Simulation summary

Cd4BeTe5 (No. 160) (-1% uniaxial strain along [0001]) was studied in r²SCAN, where its avg. transverse strain εT equals 0.316 %.